Simulation summary

interstitial C atom in the vicinity of the a-Al2O3/a-InGaZn4O7 interface, 1.8 Å into the amorphous InGaZn4O7 from interface 1, bonded to 3 O at charge +4, bonded to 1 O + 2 Zn at charge 0 | HISS (remark: one site in one model; the glass itself may hold the carrier; not converged with the cell's size; its depth differs with its charge; the same calculation in HSE06 missed its lab check) | (+4/+2) charge transition level above the VBM of amorphous InGaZn4O7: 3.10 eV